First-principles data

- Ga3In2AsSb4 (No. 160): AM05 (remark: doubtful: it includes the strain energy of another functional's geometry) formation energy -0.13 eV per atom
- TiSi5C6 (P3m1): r2SCAN formation energy -0.30 eV per atom
- NaCsS2 (No. 44): PBEsol formation energy -0.83 eV per atom
- Mo2V (No. 63): HSE06 (remark: doubtful: it includes the strain energy of another functional's geometry) formation energy -0.12 eV per atom
- NbTa3Se8 (No. 166): vdW-DF-cx formation energy -0.82 eV per atom
- ZrLu2N2 (No. 166): optB88-vdW formation energy -1.64 eV per atom
- CaGa2Sb2O7 (R32): RPA@r²SCAN formation energy -2.02 eV per atom
- m-lanthanum orthoniobate: vdW-DF2 (remark: doubtful: it includes the strain energy of another functional's geometry) formation energy -3.47 eV per atom
- InGaB3As5 (Cm): LDA (remark: doubtful: it includes the strain energy of another functional's geometry) formation energy 0.05 eV per atom
- BiInTe2 (No. 166): TPSS formation energy -0.25 eV per atom
- Na2SnF6 (P-31m): RPA@r²SCAN formation energy -2.89 eV per atom
- ZnAg2GeSe2Te2 (No. 5): HSE06 formation energy -0.33 eV per atom
- Na3In3Se4S2 (C2/m): r2SCAN formation energy -1.03 eV per atom
- Cu4RhPtMg2 (No. 139): r2SCAN formation energy -0.29 eV per atom
- Al5P2As2Sb (No. 44): AM05 (remark: doubtful: it includes the strain energy of another functional's geometry) formation energy -0.37 eV per atom
- HgCu2GeS2Te2 (No. 42): WC (remark: doubtful: it includes the strain energy of another functional's geometry) formation energy -0.17 eV per atom
- Cs3Ag2I (P4/mmm): SCAN (remark: doubtful: it includes the strain energy of another functional's geometry) formation energy -0.57 eV per atom
- Bi3AuCu2Ba6 (No. 71): LDA (remark: doubtful: it includes the strain energy of another functional's geometry) formation energy -0.59 eV per atom
- ZrHf2C2 (Immm): PET-MAD-S 1.6 (machine-learned potential) formation energy -0.93 eV per atom
- AlIr4Ti5 (No. 123): PBEsol formation energy -0.71 eV per atom
- PtIrW2 (No. 123): LDA formation energy -0.27 eV per atom
- Sr2LaFe3O9 (P-3m1): HSE06 formation energy -2.27 eV per atom
- Al2Ga2Te3Se3 (No. 8): rVV10 formation energy -0.47 eV per atom
- LaNiRuSi2 (I-4m2): r²SCAN+rVV10 formation energy -0.83 eV per atom